Computed values

We ran PBEsol ΔSCF on r2SCAN+rVV10 geometries on a surface Al atom (bonded to 3 O, and to O of the adsorbate; 0.3 Å above the adsorbate-free surface's top heavy atom) beside intact adsorbed acetylacetone (enol) on clean α-Al2O3(0001) surface (coverage 0.73 per nm²) (remark: its calibration, in a metal, may not carry over; at best metastable, as a reacted form is lower) and found that its Al 2p3/2 core-level binding energy (CLBE, from the surface's pre-adsorption vacuum level, aligned to one measured peak) is 78.51 eV.
When an In atom (bonded to 5 O at 2.07 to 2.31 Å) in amorphous In-Ga-Zn oxide (In:Ga:Zn = 5:1:3) (defect-free, quenched sample 2) is calculated with r²SCAN (remark: such values missed their lab check, which had only other elements; a learned potential made the glass), the ¹¹⁵In NMR quadrupolar coupling parameter C_Q is -169 MHz and the EFG tensor asymmetry is 0.51.
When interstitial H near the a-Al2O3/a-InGaZn4O7 interface (4.5 Å into the amorphous Al2O3 from interface 1, bonded to 1 O at charge +1, bonded to 2 Al at charge -1) is calculated with HSE06 (remark: one site in one model; one charge is only metastable; this method missed its lab check; includes rebonding), the mass-weighted atomic displacement on charge capture or emission, ΔQ (+1/0) is 9.2 amu^½ Å.
We ran harmonic transition-state theory on optB88-vdW//rev-vdW-DF2 on the surface dissociation step CH2C(N)N* + * → CH2CN* + N* on Ni/Si-terminated NiSi(111) (remark: the same calculation in rev-vdW-DF2 missed its lab check on barriers) and found that its log10 of the forward rate constant in s⁻¹ at 200 °C is 0.0, its log10 of the forward rate constant in s⁻¹ at 300 °C is 2.4, its log10 of the forward rate constant in s⁻¹ at 400 °C is 4.2 and its log10 of the reverse reaction rate per site in s⁻¹ at unit coverages and 300 °C is 1.6.
We ran r2SCAN+rVV10 on tetrakis(dimethylamido)hafnium adsorbed on a full inhibitor layer of diethyl sulfide (bound by Et2S → C2H5S* + C2H5*; 2.7 per nm²) on bare W(110) slab (1.48 nm² cell) (remark: not checked against measurements) and found that its adsorption energy of the intact molecule, negative when bound is -0.77 eV.
We ran CCSD(T)//PBE0-D3(BJ) on the gas-phase reaction BBr3(NMe3) → BBr3 + NMe3 and found that its bond-breaking enthalpy at 298 K is 148.0 kJ/mol.
When an O atom (of a hydroxyl; neighbours Ga at 1.92 Å (which has 4 O), Ga at 1.93 Å (5 O); H at 0.968 Å; 0.97 Å from the defect) at interstitial H (charge +1; as a hydroxyl; nearest metals Ga at 2.5 Å, Ga at 2.6 Å, Ga at 2.9 Å, Ga at 3.0 Å and Ga at 3.3 Å) in a-Ga2O3 is calculated with r2SCAN ΔSCF (remark: a learned potential made the glass; without the cell's charged background, about 0.2 eV higher per unit of positive charge), the oxygen 1s core-level binding energy minus its mean value in the film without defects is 1.91 eV.
We ran LAK + Boltzmann transport with a constant mean free path on orthorhombic TiNiAs (Pnma, no. 62) (r2SCAN structure, axes b < a < c) (remark: not checked against measurements) and found that its transverse orbital magnetoresistance ratio averaged over three axes for field times mean free path of 100 T nm is 2.4 %, its transverse orbital magnetoresistance ratio averaged over three axes for field times mean free path of 1000 T nm is 51 %, its longitudinal orbital magnetoresistance Δρ/ρ at Bℓ = 100 T nm, averaged over three axes is 1.6 % and its longitudinal orbital magnetoresistance Δρ/ρ at Bℓ = 1000 T nm, averaged over three axes is 32 %.
When vapor-phase Ni(CO)3(PF3) splitting into neutral Ni(CO)2(PF3) and CO fragments is calculated with ωB97M-V//ωB97X-D3(BJ) (remark: not checked against measurements), the bond cleavage energy at 0 K is 1.11 eV.
We ran r2SCAN molecular dynamics on the recoil ejection of SiH from the surface of Si(100)-(2×1), with one NH2 and one H on each dimer, and every NH2 on the same side of the row (kick along the outward normal to the group SiH as a whole, which has 3 Si-Si bonds to the surface and whose Si lies 2.28 Å below the highest atom, 1.18 nm² cell at 0 K, one trajectory after a recoil of 9.659 eV) and found that its potential energy change at 80.19 fs is 7.64 eV, its potential energy change at 102.65 fs is 7.70 eV and its potential energy change at 131.22 fs is 7.69 eV.
We ran a collision-limit estimate on CCSD(T)//PBE0-D3(BJ) on the gas-phase reaction W(CO)5(PF3) → W(CO)4(PF3) + CO (remark: not checked against measurements) and found that its log₁₀ of the upper-bound high-pressure-limit rate coefficient in s⁻¹ at 200 °C is -3.1, its log₁₀ of the upper-bound high-pressure-limit rate coefficient in s⁻¹ at 300 °C is 0.5 and its log₁₀ of the upper-bound high-pressure-limit rate coefficient in s⁻¹ at 400 °C is 3.0.
We ran HSE06 on r2SCAN geometries on an In atom (with a share of the trapped electrons; neighbours O at 2.12 and 2.19 Å; nearest metal In at 3.39 Å; 3.6 Å from the defect) at interstitial H (charge -1; as a hydroxyl; nearest metals Zn at 2.5 Å, In at 2.7 Å, In at 2.7 Å, Ga at 2.9 Å and Ga at 3.6 Å) in InGaZnO4 (amorphous, low density, 4.75 g/cm³) (remark: such values missed their lab check, which had only other elements; a learned potential made the glass; it may ionize in a larger cell; metals trap two of the electrons, and in HSE06 such forms are almost never as stable as charge +1) and found that its ¹¹⁵In NMR quadrupolar coupling parameter C_Q is 448 MHz and its EFG tensor asymmetry is 0.67.
When Ru on N's site in Ti2N (P42/mnm) (rich limits set by the pure elements or spontaneous vacancies, ignoring other compounds) is calculated with RPBE on r2SCAN geometries (remark: not checked against measurements), the defect formation energy of dissolved Ru, Ti-rich chemical potentials, bulk Ru reference is 2.84 eV and the defect formation energy of dissolved Ru, N-rich chemical potentials, bulk Ru reference is 6.39 eV.
We ran ωB97M-V//PBE0-D3(BJ) on the gas-phase reaction Si(CH3)3(OC(CH3)(CHC(CH3)(O))) → Hacac + Si(CH2)(CH3)2 (Hacac: acetylacetone (enol)) (remark: this method missed its lab check on main-group barriers) and found that its one-step enthalpy of activation, 298 K is 296.9 kJ/mol.
When an O atom (bonded to 3 In; 3.40 Å from the defect) at interstitial H (charge -1; as a hydroxyl; nearest metals Ga at 2.5 Å, Ga at 2.6 Å, In at 2.7 Å, In at 2.7 Å and In at 2.8 Å) in amorphous InGaZnO_x (In/Ga/Zn molar ratio 2/1/1) is calculated with r²SCAN (remark: such values missed their lab check; a learned potential made the glass; metals trap two of the electrons, and in HSE06 such forms are almost never as stable as charge +1; includes a lasting rearrangement of the glass; the sign means little, as η is near 1), the ¹⁷O quadrupole coupling constant (C_Q) is -3.16 MHz and the EFG tensor asymmetry is 0.93.
We ran PBE0-D3(BJ) on r2SCAN+rVV10 geometries on the reaction Si-N + HF → Si-F + H-N of one molecule with one Si-N bond in a-SiCN:H with 39 at.% H (modeled as Si36N22C28H54) (at one 1.72 Å bond picked as typical, with the attacked Si bonded to 3 N and 1 C, and the leaving N to 1 H and 2 Si at angles of 118° and 128° to the bond) (remark: the same calculation in r2SCAN+rVV10 missed its lab check on reaction energies; the glass is a bond-switching model) and found that its energy of reaction from the separated gas molecule and glass, negative when energetically favored is -0.21 eV.
When migration of the Mn interstitial in c-In2O3 (path: the lowest for long-range travel, charge +3) is calculated with PBEsol (remark: depends on the cell's size; a rival form or path lies close; the supercell may bias an open shell's anisotropy; not checked against measurements), the lowest eigenvalue of the saddle-point elastic dipole tensor relative to the orientation-averaged ground state (positive for lattice expansion) is 3.8 eV, the second-largest eigenvalue of the migration dipole tensor P_sad − ⟨Pgs⟩, ground state averaged over its orientations, positive sign for dilation is 6.0 eV and the largest principal value of the saddle-point elastic dipole tensor relative to the orientationally averaged ground-state dipole tensor (positive for lattice expansion) is 6.0 eV.
When SiMeCl3 adsorbed on bare Ge(100), with buckled dimers (p(2×2)) (coverage 0.78 per nm², intact) is calculated with r2SCAN+rVV10 (remark: at best metastable, as a reacted form is lower in r2SCAN+rVV10), the shortest non-bonded adsorbate Cl to surface Ge distance is 3.11 Å, the largest change in Si–Cl bond distance upon adsorption is 0.022 Å, the largest change in Si–C bond distance upon adsorption is -0.005 Å and the largest change in C–H bond distance upon adsorption is 0.001 Å.
When aqueous [MoO3(C2H4NO2)(C2H5NO2)]⁻ (distorted octahedral, singlet, ligand bound by 1 amine N and 2 carboxyl O, protonated at amine N; ligand, in any protonation state: glycinate) is calculated with B3LYP-D4/C-PCM with no outer waters, the shortest Mo–ligand bond distance among the carboxyl O donors is 2.172 Å, the longest Mo–O(carboxyl) bond length is 2.392 Å, the Mo–N(amine) bond length is 2.320 Å, the shortest bond length from Mo to oxo is 1.730 Å and the longest bond length from Mo to oxo is 1.764 Å.
We ran r2SCAN+rVV10 on a tungsten film strained to the in-plane lattice constant of monolayer WS2 (1 monolayer) and found that its workfunction is 4.80 eV, its minimum first-layer–substrate S distance is 2.33 Å, its Bader charge q per atom, first atomic layer is 0.61 e, its absolute value of the Hirshfeld-projected spin moment per atom, top layer is 0.00 μB and its εd − EF (top layer) is -0.35 eV.
When SiH3CH3(ads) on CoSi2(111) with Si termination is calculated with rev-vdW-DF2, the intra-adsorbate C–H bond length is 1.10 Å, the intra-adsorbate C–Si bond length is 1.88 Å and the maximum Si-H bond length within the adsorbate is 1.50 Å.
We ran harmonic transition-state theory on rev-vdW-DF2 on Al(CH3CH(CH2)CH3)Cl* → AlCl* + CH3CH(CH2)CH3* on the Al/Sc-terminated Al3Sc(111) surface (remark: this method missed its lab check on barriers) and found that its log10 of the forward rate constant in s⁻¹ at 200 °C is 0.6, its log10 of the forward rate constant in s⁻¹ at 300 °C is 2.8, its log10 of the forward rate constant in s⁻¹ at 400 °C is 4.3 and its log10 of the reverse reaction rate per site in s⁻¹ at unit coverages and 300 °C is 6.1.
We ran r²SCAN on NbNiB2 (Pnma) (r2SCAN structure, axes b < a < c) and found that its a-axis ρ₀λ figure of merit in the constant-mean-free-path approximation is 15.2 ×10⁻¹⁶ Ω m², its product of bulk resistivity and electron mean free path for current along b, with constant mean free path is 20.7 ×10⁻¹⁶ Ω m², its (ρ₀λ)_c, constant mean free path is 47.9 ×10⁻¹⁶ Ω m² and its constant-mean-free-path ρλ (harmonic mean over the three principal axes) is 22.2 ×10⁻¹⁶ Ω m².
When off-center S on the Al site in tetragonal CuAl2 (I4/mcm, no. 140) is calculated with r2SCAN + defect scattering theory (remark: not checked against measurements), the orientationally averaged specific residual resistivity (dilute limit) is 11.7 μΩ cm per at.%, the Δρ0,a/c in the dilute limit is 11.9 μΩ cm per at.% and the specific residual resistivity along the c axis (dilute limit) is 11.4 μΩ cm per at.%.